Simulation summary

Crystal  Space group  System  Theory  Remark  Top optical phonon [cm⁻¹]
Al<sub>5</sub>P<sub>3</sub>AsSb  R3m  -  r2SCAN meta-GGA  without LO-TO splitting  459
ordered Mg<sub>0.5</sub>Zn<sub>0.5</sub>O  R3m  at p = 5 GPa  DFT (PBEsol)  without LO-TO splitting  569